Simulation summary

the reaction BC* → B* + C* on Ir(111)
functional: r2SCAN+rVV10//rev-vdW-DF2
remark: not checked against measurements
ΔE of reaction with adsorbates at infinite separation: -0.47 eV

surface reaction CCHCHCCHCC_ads → CHCCHCC_ads + CHC_ads over Mo(110)
functional: r2SCAN+rVV10//rev-vdW-DF2
remark: not checked against measurements
ΔE of reaction with adsorbates at infinite separation: -0.67 eV

conversion of adsorbed CH<sub>2</sub>CHCHO and adsorbed oxygen into adsorbed CH<sub>2</sub>CHCO and adsorbed OH on Ru(0001)
functional: rev-vdW-DF2
remark: not checked against measurements
ΔE of reaction with adsorbates at infinite separation: 0.38 eV

β-Si<sub>3</sub>N<sub>4</sub>(0001) with a mixed termination of 6.0 NH and 6.0 F per nm², etch step (*N)2SiF2 + HF(g) → (*N)SiF3 + *NH (HF breaking the Si-N back bond; once the site has reacted with 1 HF; the site also has a dative bond to *NH2), 1.50 nm² surface cell
functional: HSE06-D3(BJ)//r2SCAN+rVV10 with a CCSD(T) cluster correction
remark: not checked against measurements; other bonds change too
E(product) − E(separated reactants): -1.60 eV

bare Cu(111), reaction [C2H5O]* + Hf(OtBu)4 → OtBu* + [C2H5O]Hf(OtBu)3 (Hf(OtBu)4 = tetrakis(tert-butoxo)hafnium) at a full inhibitor layer of ethanol (bound by EtOH → C2H5O* + ½ H2; 4.7 per nm²), 1.48 nm² cell
functional: rev-vdW-DF2//r2SCAN+rVV10
remark: not checked against measurements; a surface atom is drawn up, over an unknown barrier
reaction energy including product desorption, relative to the separated reactants: 1.20 eV

bare C54 TiSi<sub>2</sub>(001) surface, reaction Hf(NMe2)4 → C8H23HfN4* + H* (by C-H scission; Hf(NMe2)4 = tetrakis(dimethylamido)hafnium) at a full inhibitor layer of bis(dimethylamino)dimethylsilane (bound by SiMe2(NMe2)2 → SiC4H12N* + C2H6N*; 1.3 per nm²), 1.57 nm² supercell
functional: optB88-vdW//r2SCAN+rVV10
remark: not checked against measurements; a product has no bond to the surface, and might desorb; the slab has a lower form
ΔE<sub>r</sub> for forming the adsorbed products from the non-interacting reactants: 0.55 eV

amorphous Al<sub>2</sub>O<sub>3</sub> surface bearing 7.2 OH groups per nm², reaction O-H* + WCl5 → O-WCl4* + HCl at a full inhibitor layer of (dimethylamino)trimethylsilane (bound by SiMe3(NMe2) + H* → SiC3H9* + C2H7N; 2.7 per nm²), 1.11 nm² supercell
functional: optB88-vdW//r2SCAN+rVV10
remark: not checked against measurements; one patch of a glass that a learned potential made; the slab has a lower form
ΔE<sub>r</sub> for forming the adsorbed products from the non-interacting reactants: -0.08 eV
reaction energy including product desorption, relative to the separated reactants: -0.34 eV

surface reaction SiH<sub>3</sub>SiH<sub>2</sub>_ads → SiH<sub>3</sub>_ads + SiH<sub>2</sub>_ads on NbSi<sub>2</sub>(10-12), Si termination
functional: rev-vdW-DF2
remark: not checked against measurements
ΔE of reaction with adsorbates at infinite separation: -0.34 eV

SiO<sub>2</sub> glass, reaction Si-O + NH3 → Si-NH2 + H-O of one molecule with one Si-O bond, for one representative 1.61 Å Si–O bond, attacked Si coordinated by 4 O, leaving O by 2 Si, Si–O–Si angle 158°
functional: rev-vdW-DF2 on r2SCAN+rVV10 geometries
remark: the same calculation in r2SCAN+rVV10 missed its lab check on reaction energies; a learned potential made the glass
Δ<sub>r</sub>E relative to the infinitely separated molecule and glass, negative if exoergic: 0.98 eV

amorphous SiBCN with 8% H (modelled as Si28B24N54C8H10), reaction Si-C + HF → Si-F + H-C of one molecule with one Si-C bond, at one 2.01 Å bond picked as typical, with the attacked Si bonded to 2 N and 2 C, and the leaving C to 4 Si at angles of 91°, 115° and 117° to the bond
functional: rev-vdW-DF2 on r2SCAN+rVV10 geometries
remark: the same calculation in r2SCAN+rVV10 missed its lab check on reaction energies; the glass is a bond-switching model; this glass's gap and easiest reactions may be those of defects; the molecule splits at another bond first
Δ<sub>r</sub>E relative to the infinitely separated molecule and glass, negative if exoergic: 0.47 eV

4H-SiC(0001), with one H on each top Si atom, etch step (*C)SiH3 + H(g) → *CH + SiH3(g) (H• breaking the last Si-C back bond, from the C side; once the site has reacted with 2 H2), 0.98 nm² cell
functional: rev-vdW-DF2//r2SCAN+rVV10
remark: not checked against measurements; may include the relief of strain in an etched pit; on the hexagonally stacked one of this polytype's two terraces
energy of reaction for infinitely separated reactants and products: -2.02 eV

fragmentation of surface-bound CH<sub>3</sub>C into surface-bound CH<sub>3</sub> and a carbon adatom on the silicon-terminated (011) face of MnP-type RhSi (axes chosen so that b < a < c)
functional: r2SCAN+rVV10//rev-vdW-DF2
remark: not checked against measurements
ΔE of reaction with adsorbates at infinite separation: 0.05 eV

AlH(N(CH<sub>3</sub>)<sub>3</sub>)* → Al(N(CH<sub>3</sub>)<sub>3</sub>)* + H* on the Al/Co-terminated CoAl(110) surface
functional: RPBE//rev-vdW-DF2
remark: this method puts whole depositions too far uphill
ΔE of reaction with adsorbates at infinite separation: -0.27 eV

the reaction Rh(chd)* + O* → Rh(cyclo[CH2CHCHCHCHCH])* + OH* on Rh(211), chd: 1,3-cyclohexadiene
functional: optB88-vdW//rev-vdW-DF2
remark: this method puts whole depositions too far uphill
ΔE of reaction with adsorbates at infinite separation: -0.49 eV

dissociation of Ta(CH<sub>3</sub>O)<sub>3</sub>(NH<sub>2</sub>)* into Ta(CH<sub>3</sub>O)<sub>3</sub>(NH)* and H* on N-terminated ε-TaN(10-11)
functional: rev-vdW-DF2
remark: this method puts whole depositions too far uphill
ΔE of reaction with adsorbates at infinite separation: -0.90 eV

clean W(110), reaction Ru(tmm)(CO)3 → Ru(tmm)(CO)2* + CO* (Ru(tmm)(CO)3 = tricarbonyl(trimethylenemethane)ruthenium), 1.13 nm² supercell
functional: rev-vdW-DF2//r2SCAN+rVV10
remark: not checked against measurements
energy of the adsorbed products relative to the separated reactants, with surface annealing: -5.49 eV

otherwise H-covered Si(001)-2×1, reaction PH2* + H* → PH* + H2(g) (elimination from an adsorbed fragment; the group's H leaves with the other site's H) at the two atoms of one dimer (Ge-PH2 and Ge-H), 2.36 nm² cell
functional: rev-vdW-DF2//r2SCAN+rVV10
remark: not checked against measurements
reaction energy to the separated products at the best site found: 0.98 eV

Si(100)-(2×1), with one H on each dimer atom, etch step (*O)(*Si)(*SiH)SiH + H2O2(g) → (*O)(*Si)SiH(OH) + *SiH(OH) (H2O2 breaking the Si-Si dimer bond; O inserted in one of its back bonds), 1.18 nm² cell
functional: rev-vdW-DF2//r2SCAN+rVV10
remark: not checked against measurements
E(product) − E(separated reactants): -5.38 eV

hydroxylated monoclinic ZrO<sub>2</sub> (-111) surface with a bridging OH density of 4.5 nm⁻², reaction [C6H6N]* + MoCl5 → Cl* + [C6H6N]MoCl4* at a full inhibitor layer of aniline (bound by aniline + OH* → C6H6N* + H2O; 2.3 per nm²), 1.33 nm² supercell
functional: r2SCAN+rVV10
remark: not checked against measurements; in the adsorbed product the ligand only bridges to the surface
ΔE<sub>r</sub> for forming the adsorbed products from the non-interacting reactants: -1.91 eV

breakdown of Ir(CH<sub>2</sub>CHCH<sub>2</sub>)(CO)<sub>2</sub> already adsorbed on Al/Ir-terminated IrAl(110) into Ir(CO)<sub>2</sub>* and CH<sub>2</sub>CHCH<sub>2</sub>*
functional: rev-vdW-DF2
remark: this method puts whole depositions too far uphill
ΔE of reaction with adsorbates at infinite separation: -0.08 eV

the reaction Al(C2H5)2* + RhCl(CO)2* → Al(C2H5)2Cl* + Rh(CO)2* on Al/Rh-terminated RhAl(110)
functional: r2SCAN+rVV10//rev-vdW-DF2
remark: this method puts whole depositions too far uphill
ΔE of reaction with adsorbates at infinite separation: -0.75 eV

amorphous TiO2 with 4.1 OH per nm², reaction [C2H5O]* + HfCl4 → Cl* + [C2H5O]HfCl3 at a full inhibitor layer of ethanol (bound by EtOH + OH* → C2H5O* + H2O; 4.1 per nm²), 1.46 nm² cell
functional: ωB97M-V//r2SCAN+rVV10
remark: not checked against measurements; one patch of a glass that a learned potential made
reaction energy including product desorption, relative to the separated reactants: -0.06 eV

MoOI* → MoO* + I* on the Mo/Si-terminated (110) surface of tetragonal MoSi<sub>2</sub>
functional: r2SCAN+rVV10//rev-vdW-DF2
remark: this method puts whole depositions too far uphill
ΔE of reaction with adsorbates at infinite separation: 1.31 eV

elementary step *Ti(NH<sub>3</sub>)F<sub>3</sub> → *Ti(NH<sub>2</sub>)(HF)F<sub>2</sub> on the N/Ti-terminated (100) surface of TiN
functional: RPBE//rev-vdW-DF2
remark: this method puts whole depositions too far uphill
ΔE of reaction with adsorbates at infinite separation: 1.44 eV

fluorosilicate glass (SiOF) with 7% F (modelled as Si36F8O68), reaction Si-O + HF → Si-F + H-O of one molecule with one Si-O bond, lowest found in a search over such bonds
functional: PBE0-D3(BJ) on r2SCAN+rVV10 geometries
remark: the same calculation in r2SCAN+rVV10 missed its lab check on reaction energies; the glass is a bond-switching model
Δ<sub>r</sub>E relative to the infinitely separated molecule and glass, negative if exoergic: -0.54 eV

amorphous HfO<sub>2</sub> surface bearing 6.7 OH groups per nm², reaction [C6H6N]* + Hf(MeCp)2Me(OMe) → Me* + [C6H6N]Hf(MeCp)2(OMe) (Hf(MeCp)2Me(OMe) = methoxo(methyl)bis(methylcyclopentadienyl)hafnium) at a full inhibitor layer of aniline (bound by aniline + OH* → C6H6N* + H2O; 4.2 per nm²), 1.19 nm² supercell
functional: HSE06-D3(BJ)//r2SCAN+rVV10
remark: not checked against measurements; one patch of a glass that a learned potential made
ΔE<sub>r</sub> for forming the adsorbed products from the non-interacting reactants: -0.61 eV
reaction energy including product desorption, relative to the separated reactants: 0.46 eV

*CH<sub>2</sub>CH → *C<sub>2</sub>H<sub>2</sub> + *H on t-WSi<sub>2</sub>(112) (tetragonal phase, Si-terminated)
functional: optB88-vdW//rev-vdW-DF2
remark: not checked against measurements
ΔE of reaction with adsorbates at infinite separation: 0.04 eV

H/Ge(100)-(2×1) at one H per dimer atom, reaction Ge-H* + Ge2H6 → Ge-GeH3* + GeH4, 1.28 nm² supercell
functional: r2SCAN+rVV10
remark: not checked against measurements
ΔE<sub>r</sub> for forming the adsorbed products from the non-interacting reactants: -0.44 eV
reaction energy including product desorption, relative to the separated reactants: -0.28 eV
byproduct desorption energy, E<sub>des</sub>: 0.16 eV

CH<sub>3</sub>O(ads) → CH<sub>3</sub>(ads) + O(ads) on Al-terminated θ-phase CuAl<sub>2</sub>(001)
functional: RPBE//rev-vdW-DF2
remark: not checked against measurements
ΔE of reaction with adsorbates at infinite separation: -1.54 eV

unpassivated clean GaSb(110) surface, reaction Si (adatom) + Ga (top layer) → Si (top layer) + Ga (adatom) (an adatom's exchange into the top layer), 1.58 nm² surface cell
functional: rev-vdW-DF2//r2SCAN+rVV10
remark: not checked against measurements
energy of reaction: -0.76 eV

elementary step SiBrCl* → SiCl* + Br* on the Si-terminated (210) surface of HfSi (cell with b < c < a)
functional: rev-vdW-DF2
remark: not checked against measurements
ΔE of reaction with adsorbates at infinite separation: -0.22 eV

RuAl(110) with a terrace Cl coverage of 6.0 nm⁻², etch step *AlCl + *Cl → AlCl2(g) (the Al is an adatom, and takes Cl from the terrace), 1.00 nm² surface cell
functional: rev-vdW-DF2//r2SCAN+rVV10
remark: not checked against measurements; its electronic state is in doubt; r2SCAN+rVV10's magnetism here may be an artefact
energy of reaction to the adsorbed products, desorption energy not included: 0.10 eV